compound  symmetry  method  result
MnKP  P4/nmm, No. 129  r2SCAN with spin–orbit coupling  orbital magnetic moment of manganese with spins along c 0.007 Bohr magnetons; μ_orb of Mn (spins ∥ a) 0.007 Bohr magnetons
Sr2Ni15Cu2  R-3m  r2SCAN with spin–orbit coupling  orbital magnetic moment of strontium with spins along c -0.002 Bohr magnetons; μ_orb of Sr (spins ∥ a) -0.001 Bohr magnetons
CoSr2AsN  P4/mmm, No. 123  r2SCAN with spin–orbit coupling  μ_orb of As (spins ∥ a) 0.005 Bohr magnetons
Ni2MnTa  P4/mmm, No. 123  r2SCAN with spin–orbit coupling  orbital magnetic moment of manganese with spins along c 0.012 Bohr magnetons; μ_orb of Mn (spins ∥ a) -0.004 Bohr magnetons